Within r2SCAN+SOC, a Cr1 Na1 Se2(11-20) slab (R3m) (film thickness 3.7 Å) is found to have a work function of 4.34 eV. Within DFT (LDA), a B1 C3 Sc3(110) slab (P4/mmm) (film thickness 7.0 Å) is found to have a work function of 4.01 eV. Within hybrid DFT (HSE06), the (110) surface of Zr5RuFe4 (P4/mmm) (8.9 Å film) (remark: doubtful) is found to have a work function of 4.11 eV. Within DFT-PBEsol, the (100) surface of MgFe4Sn6 (I-42m) (9.8 Å film) is found to have a work function of 4.30 eV. a Sn3 Y5(101) slab (I4/mcm) (film thickness 5.4 Å) was studied in DFT (LDA), where its work function equals 3.59 eV. a Ba1 Pd1 Te1(100) slab (I41md) (film thickness 9.2 Å) was studied in DFT (r2SCAN), where its work function equals 2.78 eV. an Ag1 Ba1 Si1(100) slab (Immm) (film thickness 6.7 Å) was studied in HISS, where its work function equals 3.25 eV. Within WC, a Mo2 Ta1(110) slab (P4/mmm) (film thickness 4.5 Å) is found to have a work function of 4.31 eV.